Computed values

Calculations on CdGeSiO$_5$ (space group P2$_1$) with HSE06 yield a V/N of 15.2 A^3/atom. With HSE06, we obtain for AcInSe$_2$ (space group R$\bar{3}$m) a calculated E$_g$^dir of 1.89 eV. With r2SCAN, we obtain for BaTb2MgO5 (space group I4/mcm) (remark: 4f moments left out) a net magnetic moment μ of 0.00 Bohr magnetons per atom. Calculations on SbAsO$_3$ (space group P2$_1$) with r²SCAN+rVV10 yield a lowest zone-centre optical mode frequency of 67 cm^-1 and a wavenumber of the highest vibrational mode at the Brillouin zone center with TO–LO splitting of 847 cm^-1. With HSE06, we obtain for CaMgBr$_4$ (space group P2/m) a calculated E$_g$^dir of 5.23 eV. Calculations on Li$_2$Ga$_3$SbO$_8$ (space group R$\bar{3}$m) with r2SCAN yield an E$_f$ of -2.03 eV atom⁻¹. With r²SCAN+rVV10, we obtain for K$_3$GaBr$_4$ (space group Pm$\bar{3}$m) an E$_f$ of -1.60 eV atom⁻¹. With r2SCAN, we obtain for LuCrC$_2$ (space group Pnma) a B$_0$ of 188 GPa. With HSE06, we obtain for Cs$_2$GeF$_6$ (space group P$\bar{3}$m1) a calculated energy band gap of 8.69 eV. With r²SCAN with independent particles and r²SCAN's gap, where absorption reaches 1 per μm, we obtain for Na$_2$LiSb (space group P6$_3$/mmc) a photon energy at α = 1 × 10⁴ cm⁻¹ of 1.39 eV. With r2SCAN, we obtain for TaS$_2$ (space group C2/m) a spin polarization of the current (negative for minority spin) of 0.0 %, a lowest intraband plasma frequency over all polarization directions of 1.29 eV, a largest principal value of the plasma frequency tensor of 3.81 eV, a bulk resistivity times mean free path, ρ$_{0λ}$ of 30.6 10⁻¹⁶ Ω m², a ρ × λ (best axis) of 15.4 10⁻¹⁶ Ω m² and a ρλ figure of merit along the least favorable axis of 85.2 10⁻¹⁶ Ω m². With r2SCAN, we obtain for KPd$_3$Bi$_4$ (space group R$\bar{3}$m) a net magnetic moment μ of 0.00 Bohr magnetons per atom. Calculations on CaThNb$_2$O$_8$ (space group C2) with HSE06 yield a calculated E$_g$^dir of 5.49 eV. With PBEsol, we obtain for NaBaPtH$_5$ (space group Imm2) an E$_f$ of -0.51 eV atom⁻¹. Calculations on Li$_2$TiTeO$_6$ (space group Pnn2) with r²SCAN+rVV10 yield an E$_f$ of -2.24 eV atom⁻¹. With PBEsol, we obtain for BaPtGe$_3$ (space group I4mm) a square-wire resistivity ρ (w = 8 nm, T = 300 K) of 36.0 μΩ·cm.